Computed values

α-quartz GeO2 (P3121), F on O's site next to F on O's site, charge +1, spin 1/2, about C1 symmetry, nucleus: O with 3 Ge at 1.82 to 2.08 Å, 2.08 Å from the atom with the most spin by r2SCAN on HSE06 geometries (remark: this charge is never the stable one; in a test radical the isotropic part was over 25% off the all-electron value) -> isotropic ¹⁷O hyperfine constant A_iso -120 MHz, anisotropic part b of the ¹⁷O hyperfine interaction (A∥ = a_iso + 2b) -13.1 MHz
C-type Y2O3, tin atom occupying an yttrium lattice site (Sn_Y), charge -2, spin 1/2, on the Y site with 6 O at a mean 2.28 Å, about C3 symmetry, nucleus: O with 3 Y at 2.18 to 2.29 Å and 1 Sn at 2.39 Å, 2.39 Å from the atom with the most spin, mean of 3 alike by r2SCAN on HSE06 geometries (remark: this charge is never the stable one; in a test radical the isotropic part was over 25% off the all-electron value) -> isotropic ¹⁷O hyperfine constant A_iso -1.67 MHz, anisotropic part b of the ¹⁷O hyperfine interaction (A∥ = a_iso + 2b) -3.72 MHz
cassiterite (SnO2), manganese atom occupying a tin lattice site (Mn_Sn), charge -1, spin 2, about C2h symmetry, nucleus: O with 1 Mn at 1.95 Å and 2 Sn at 2.07 to 2.08 Å, 1.95 Å from the atom with the most spin, mean of 2 alike by HSE06 hybrid DFT -> isotropic ¹⁷O hyperfine constant A_iso 2.23 MHz, anisotropic part b of the ¹⁷O hyperfine interaction (A∥ = a_iso + 2b) 1.92 MHz, ¹⁷O quadrupolar coupling constant C_Q 6.74 MHz, asymmetry parameter of the electric-field-gradient (EFG) tensor 0.17, site spin magnetisation (Voronoi-cell integration) -0.010 electrons, s-orbital spin population in the atom's PAW sphere -0.002 electrons
alpha-quartz SiO2, sulfur–tin complex (S_O–Sn_Si), charge -1, spin 1/2, about C1 symmetry, nucleus: O with 1 Si at 1.57 Å and 1 Sn at 2.00 Å, 2.0 Å from the atom with the most spin by r2SCAN on HSE06 geometries (remark: in a test radical the isotropic part was over 25% off the all-electron value) -> isotropic ¹⁷O hyperfine constant A_iso -16.0 MHz, anisotropic part b of the ¹⁷O hyperfine interaction (A∥ = a_iso + 2b) -1.52 MHz
monoclinic ZrO2, chlorine–hydrogen complex (Cl_O–H_i), charge -1, spin 1/2, on the O site with 3 Zr at a mean 2.09 Å, about C1 symmetry, nucleus: O with 4 Zr at 2.12 to 2.27 Å, 2.12 Å from the atom with the most spin by HSE06 hybrid DFT -> isotropic ¹⁷O hyperfine constant A_iso 1.44 MHz, anisotropic part b of the ¹⁷O hyperfine interaction (A∥ = a_iso + 2b) -6.18 MHz, ¹⁷O quadrupolar coupling constant C_Q -0.46 MHz, asymmetry parameter of the electric-field-gradient (EFG) tensor 0.58, site spin magnetisation (Voronoi-cell integration) 0.063 electrons, p-projected spin magnetization within the atom's PAW sphere 0.015 electrons
MgO (Fm-3m), N on O's site next to Na on Mg's site, charge +1, spin 1/2, about Cs symmetry, nucleus: O with 1 N at 1.46 Å and 4 Mg at 2.01 to 2.26 Å, 1.46 Å from the atom with the most spin by HSE06 hybrid DFT (remark: this charge is never the stable one) -> isotropic ¹⁷O hyperfine constant A_iso -12.0 MHz, anisotropic part b of the ¹⁷O hyperfine interaction (A∥ = a_iso + 2b) -21.7 MHz, ¹⁷O quadrupolar coupling constant C_Q -13.4 MHz, asymmetry parameter of the electric-field-gradient (EFG) tensor 0.27, site spin magnetisation (Voronoi-cell integration) 0.107 electrons, s-orbital spin population in the atom's PAW sphere 0.002 electrons
m-HfO2, nitrogen–copper complex (N_O–Cu_i), charge +1, spin 1/2, on the O site with 3 Hf at a mean 2.08 Å, about C1 symmetry, nucleus: O with 1 Cu at 1.94 Å and 3 Hf at 2.13 to 2.19 Å, 1.94 Å from the atom with the most spin by DD-PBE0 on HSE06 geometries -> isotropic ¹⁷O hyperfine constant A_iso -23.9 MHz, anisotropic part b of the ¹⁷O hyperfine interaction (A∥ = a_iso + 2b) -11.6 MHz, ¹⁷O quadrupolar coupling constant C_Q -2.92 MHz, site spin magnetisation (Voronoi-cell integration) 0.061 electrons
hafnium zirconium oxide HfZrO4 (Pc), strontium–hydrogen complex (Sr_Hf–H_i), polar orthorhombic phase, Hf and Zr in alternate (001) planes, charge 0, spin 1/2, about C1 symmetry, nucleus: O with 1 O at 2.08 Å, 1 Hf at 2.09 Å, 1 Zr at 2.10 Å and 1 Sr at 2.32 Å, with the most spin by r2SCAN on HSE06 geometries (remark: this charge is never the stable one; in a test radical the isotropic part was over 25% off the all-electron value) -> isotropic ¹⁷O hyperfine constant A_iso -86.4 MHz, anisotropic part b of the ¹⁷O hyperfine interaction (A∥ = a_iso + 2b) -91.2 MHz
ZrSiO4 (I41/amd), aluminum atom occupying a silicon lattice site (Al_Si), charge +1, spin 1, about C2 symmetry, nucleus: O with 1 Al at 1.79 Å and 2 Zr at 2.23 to 2.38 Å, with the most spin, mean of 2 alike by DD-PBE0 on HSE06 geometries (remark: a lower, rearranged state exists) -> isotropic ¹⁷O hyperfine constant A_iso -23.9 MHz, anisotropic part b of the ¹⁷O hyperfine interaction (A∥ = a_iso + 2b) -62.8 MHz, ¹⁷O quadrupolar coupling constant C_Q -14.6 MHz, site spin magnetisation (Voronoi-cell integration) 0.857 electrons
bixbyite In2O3 (Ia-3), Mg on In's site next to Zn on In's site, charge -1, spin 1/2, on the In site with 6 O at a mean 2.18 Å and the In site with 6 O at a mean 2.19 Å, about C1 symmetry, nucleus: O with 2 In at 2.17 to 2.26 Å and 1 Mg at 2.18 Å, with the most spin by PBEsol on HSE06 geometries (remark: this charge is never the stable one) -> isotropic ¹⁷O hyperfine constant A_iso -25.3 MHz, anisotropic part b of the ¹⁷O hyperfine interaction (A∥ = a_iso + 2b) -91.1 MHz, ¹⁷O quadrupolar coupling constant C_Q -8.98 MHz, site spin magnetisation (Voronoi-cell integration) 0.625 electrons
α-Al2O3, carbon–yttrium complex (C_O–Y_Al), charge +3, spin 1/2, about C1 symmetry, nucleus: O with 3 Al at 1.81 to 1.92 Å and 1 Y at 2.48 Å, 2.6 Å from the atom with the most spin by PBEsol on HSE06 geometries -> isotropic ¹⁷O hyperfine constant A_iso -5.98 MHz, anisotropic part b of the ¹⁷O hyperfine interaction (A∥ = a_iso + 2b) -3.87 MHz, ¹⁷O quadrupolar coupling constant C_Q 2.41 MHz, site spin magnetisation (Voronoi-cell integration) 0.026 electrons
beta-Ga2O3, calcium atom occupying a gallium lattice site (Ca_Ga), charge 0, spin 1/2, on the Ga site with 6 O at a mean 2.00 Å, about C1 symmetry, nucleus: O with 3 Ga at 1.86 to 1.95 Å, 2.77 Å from the atom with the most spin by PBEsol on HSE06 geometries -> isotropic ¹⁷O hyperfine constant A_iso -4.65 MHz, anisotropic part b of the ¹⁷O hyperfine interaction (A∥ = a_iso + 2b) -10.0 MHz, ¹⁷O quadrupolar coupling constant C_Q 5.98 MHz, site spin magnetisation (Voronoi-cell integration) 0.062 electrons